Calculations on orthorhombic WTaRuNi intermetallic [Pmmm, no. 47] with HISS yield a calculated band gap Eg of 0.00 eV.
With rVV10, we obtain for rhombohedral magnesium iodide [R-3m, no. 166] a lowest zone-centre optic mode frequency (negative when imaginary) of 59.96 cm-1.